First-principles data

* a-InGaO (In:Ga = 2:1), O atom (bonded to 3 In and 1 Ga at 1.96 to 2.19 Å), defect-free, quenched sample 4: LAK on r2SCAN geometries (remark: such values missed their lab check; a learned potential made the glass) ¹⁷O C_Q 1.70 MHz
* a-GaZnO (Ga:Zn = 2:1), O atom (bonded to 2 Ga and 1 Zn; 3.93 Å from the defect) at interstitial H (charge -1; as H on metal; nearest metals Zn at 1.6 Å, Ga at 1.8 Å, Ga at 2.9 Å, Zn at 3.1 Å and Zn at 3.2 Å): DFT (r2SCAN) (remark: such values missed their lab check; a learned potential made the glass; usually not the lowest form at this charge) ¹⁷O C_Q 5.60 MHz, quadrupolar asymmetry 0.24
* amorphous phase of In-Ga-Zn-O with 3:2:1 cation stoichiometry, O atom (bonded to 3 In; 2.54 Å from the defect) at an O vacancy holding two H (charge 0; as two H on metals; the missing O was bonded to 1 In, 1 Ga and 1 Zn; nearest metals Ga at 1.8 Å, Zn at 1.9 Å, In at 2.2 Å, Ga at 3.2 Å and Ga at 3.5 Å): HSE06 on r2SCAN geometries (remark: such values missed their lab check; a learned potential made the glass) ¹⁷O C_Q 5.95 MHz
* amorphous Ga-Zn oxide (Ga:Zn = 5:1), O atom (bonded to 3 Ga; 2.67 Å from the defect) at an O vacancy holding one H (charge -1; as H on metal; the missing O was bonded to 3 Ga; nearest metals Ga at 1.5 Å, Ga at 1.5 Å, Ga at 1.8 Å, Ga at 3.3 Å and Ga at 3.5 Å): HSE06 on r2SCAN geometries (remark: such values missed their lab check; a learned potential made the glass; metals trap two of the electrons) ¹⁷O C_Q 6.65 MHz
* amorphous In-Ga-Zn oxide (In:Ga:Zn = 1:2:1), O atom (bonded to 3 Ga at 1.87 to 1.89 Å), defect-free, quenched sample 6: r2SCAN with semicore states (remark: such values missed their lab check; a learned potential made the glass) ¹⁷O C_Q 6.33 MHz
* amorphous phase of In-Ga-Zn-O with 1:3:6 cation stoichiometry, O atom (bonded to 1 Ga and 3 Zn; 2.91 Å from the defect) at interstitial H (charge -1; as H on metal; nearest metals Zn at 1.6 Å, Zn at 1.7 Å, Zn at 2.9 Å, Zn at 3.1 Å and Zn at 3.2 Å): HSE06 on r2SCAN geometries (remark: such values missed their lab check; a learned potential made the glass; usually not the lowest form at this charge; includes a lasting rearrangement of the glass) ¹⁷O C_Q 1.93 MHz
* amorphous In-Zn oxide (In:Zn = 1:2), O atom (bonded to 2 In and 2 Zn; 3.60 Å from the defect) at interstitial H (charge +1; as a hydroxyl; nearest metals Zn at 2.4 Å, Zn at 2.4 Å, Zn at 2.5 Å, Zn at 2.6 Å and In at 2.8 Å): LAK on r2SCAN geometries (remark: such values missed their lab check; a learned potential made the glass) ¹⁷O C_Q -1.69 MHz
* amorphous In-Zn oxide (In:Zn = 1:3), O atom (bonded to 3 In and 1 Zn; 3.44 Å from the defect) at an O vacancy with one H 3.4 Å away (charge -1; as H on metal; the missing O was bonded to 3 In and 1 Zn; the metals nearest to the vacant site are In at 1.7 Å, Zn at 2.0 Å, Zn at 2.2 Å, Zn at 2.7 Å and Zn at 3.0 Å): DFT (r2SCAN) (remark: such values missed their lab check; a learned potential made the glass; it may ionize in a larger cell; metals trap two of the electrons, and in HSE06 such forms are almost never as stable as charge +1) ¹⁷O C_Q -1.86 MHz, quadrupolar asymmetry 0.28
* a-InZnO (In:Zn = 2:1), O atom (bonded to 4 In; 3.41 Å from the defect) at an O vacancy with one H 4.4 Å away (charge -1; as H on metal; the missing O was bonded to 2 In and 2 Zn; the metals nearest to the vacant site are In at 1.8 Å, In at 2.0 Å, Zn at 2.2 Å, Zn at 3.2 Å and In at 3.5 Å): HSE06 on r2SCAN geometries (remark: such values missed their lab check; a learned potential made the glass; the structure isn't a minimum in HSE06; it may ionize in a larger cell; metals trap two of the electrons, and in HSE06 such forms are almost never as stable as charge +1; the sign means little, as η is near 1) ¹⁷O C_Q -1.77 MHz
* amorphous In-Zn oxide (In:Zn = 5:1), O atom (bonded to 2 In and 1 Zn; to 2 In and 2 Zn without the defect; 2.81 Å from the defect) at interstitial H (charge -1; as a hydroxyl; nearest metals In at 2.4 Å, In at 2.7 Å, In at 2.8 Å, In at 2.8 Å and Zn at 3.2 Å): DFT (r2SCAN) (remark: such values missed their lab check; a learned potential made the glass; it may ionize in a larger cell; metals trap two of the electrons, and in HSE06 such forms are almost never as stable as charge +1; includes a lasting rearrangement of the glass) ¹⁷O C_Q 3.35 MHz, quadrupolar asymmetry 0.68
* amorphous phase of In-Ga-Zn-O with 2:3:1 cation stoichiometry, O atom (bonded to 1 In, 1 Ga and 2 Zn at 1.89 to 2.38 Å), defect-free, quenched sample 5: r2SCAN with semicore states (remark: such values missed their lab check; a learned potential made the glass) ¹⁷O C_Q 2.57 MHz
* a-GaZnO (Ga:Zn = 1:1), O atom (bonded to 2 Ga and 1 Zn; 3.77 Å from the defect) at an O vacancy (charge 0; the missing O was bonded to 1 Ga and 2 Zn; nearest metals Ga at 1.5 Å, Zn at 1.8 Å, Zn at 2.1 Å, Ga at 2.8 Å and Ga at 3.3 Å): LAK on r2SCAN geometries (remark: such values missed their lab check; a learned potential made the glass) ¹⁷O C_Q 4.38 MHz
* a-InGaO (In:Ga = 3:1), O atom (bonded to 3 In and 1 Ga at 1.86 to 2.40 Å), defect-free, quenched sample 7: r2SCAN with semicore states (remark: such values missed their lab check; a learned potential made the glass) ¹⁷O C_Q -2.97 MHz
* amorphous phase of In-Ga-Zn-O with 10:1:1 cation stoichiometry, O atom (bonded to 2 In and 1 Ga; 3.47 Å from the defect) at an O vacancy holding one H (charge -1; as H on metal; the missing O was bonded to 3 In and 1 Ga; nearest metals In at 1.8 Å, Ga at 1.9 Å, In at 2.4 Å, In at 2.8 Å and In at 3.4 Å): LAK on r2SCAN geometries (remark: such values missed their lab check; a learned potential made the glass; it may ionize in a larger cell; metals trap two of the electrons, and in HSE06 such forms are almost never as stable as charge +1) ¹⁷O C_Q 3.47 MHz
* a-GaZnO (Ga:Zn = 1:5), O atom (bonded to 1 Ga and 2 Zn; 2.62 Å from the defect) at an O vacancy (charge 0; the missing O was bonded to 1 Ga and 3 Zn; nearest metals Ga at 1.5 Å, Zn at 1.6 Å, Zn at 2.7 Å, Zn at 2.8 Å and Zn at 3.1 Å): DFT (r2SCAN) (remark: such values missed their lab check; a learned potential made the glass) ¹⁷O C_Q 4.49 MHz, quadrupolar asymmetry 0.34
* a-GaZnO (Ga:Zn = 1:2), O atom (bonded to 4 Zn at 1.92 to 2.10 Å), defect-free, quenched sample 5: r2SCAN with semicore states (remark: such values missed their lab check; a learned potential made the glass) ¹⁷O C_Q 2.59 MHz
* amorphous InGaZnO4 of low density (5.24 g/cm³), O atom (bonded to 2 Ga and 2 Zn; 2.49 Å from the defect) at an O vacancy (charge 0; the missing O was bonded to 2 Ga and 1 Zn; nearest metals Ga at 1.3 Å, Ga at 1.5 Å, Zn at 3.1 Å, Ga at 3.9 Å and In at 3.9 Å): LAK on r2SCAN geometries (remark: such values missed their lab check; a learned potential made the glass) ¹⁷O C_Q -2.72 MHz
* amorphous phase of In-Ga-Zn-O with 3:1:1 cation stoichiometry, O atom (bonded to 4 In; 3.13 Å from the defect) at an O vacancy (charge 0; the missing O was bonded to 2 In and 1 Ga; nearest metals In at 1.4 Å, Ga at 1.8 Å, In at 2.9 Å, In at 3.3 Å and Zn at 3.5 Å): LAK on r2SCAN geometries (remark: such values missed their lab check; a learned potential made the glass; includes a lasting rearrangement of the glass) ¹⁷O C_Q 2.28 MHz
* amorphous phase of In-Ga-Zn-O with 5:1:6 cation stoichiometry, O atom (bonded to 3 In; to 4 In without the defect; 3.64 Å from the defect) at an O vacancy (charge 0; the missing O was bonded to 3 In; nearest metals In at 1.5 Å, In at 2.2 Å, In at 2.6 Å, In at 3.5 Å and Zn at 3.5 Å): HSE06 on r2SCAN geometries (remark: such values missed their lab check; a learned potential made the glass; includes a lasting rearrangement of the glass) ¹⁷O C_Q 5.39 MHz
* a-InGaO (In:Ga = 1:2), O atom (bonded to 1 In and 2 Ga at 1.88 to 2.18 Å), defect-free, quenched sample 4: LAK on r2SCAN geometries (remark: such values missed their lab check; a learned potential made the glass) ¹⁷O C_Q 5.29 MHz
* amorphous phase of In-Ga-Zn-O with 1:4:1 cation stoichiometry, O atom (bonded to 3 Ga and 1 Zn; 2.96 Å from the defect) at interstitial H (charge -1; as H on metal; nearest metals Ga at 1.7 Å, Zn at 1.8 Å, Ga at 2.8 Å, Ga at 3.0 Å and Ga at 3.1 Å): HSE06 on r2SCAN geometries (remark: such values missed their lab check; a learned potential made the glass; usually not the lowest form at this charge) ¹⁷O C_Q 3.94 MHz
* amorphous In-Ga-Zn oxide (In:Ga:Zn = 4:1:1), O atom (bonded to 4 In; 3.06 Å from the defect) at an O vacancy (charge +2; the missing O was bonded to 3 In and 1 Ga; nearest metals Ga at 2.3 Å, In at 2.6 Å, In at 2.6 Å, In at 2.6 Å and Zn at 2.7 Å): HSE06 on r2SCAN geometries (remark: such values missed their lab check; a learned potential made the glass) ¹⁷O C_Q -2.84 MHz
* amorphous In2O3, O atom (bonded to 4 In at 2.17 to 2.30 Å), defect-free, quenched sample 5: r2SCAN with semicore states (remark: such values missed their lab check; a learned potential made the glass) ¹⁷O C_Q 1.97 MHz
* amorphous phase of In-Ga-Zn-O with 2:1:3 cation stoichiometry, O atom (bonded to 4 In; 2.71 Å from the defect) at an O vacancy holding one H (charge -1; as H on metal; the missing O was bonded to 2 In and 2 Zn; nearest metals In at 2.2 Å, In at 2.3 Å, Zn at 2.4 Å, Ga at 2.9 Å and Zn at 3.0 Å): HSE06 on r2SCAN geometries (remark: such values missed their lab check; a learned potential made the glass; it may ionize in a larger cell; metals trap two of the electrons, and in HSE06 such forms are almost never as stable as charge +1; the sign means little, as η is near 1) ¹⁷O C_Q -2.40 MHz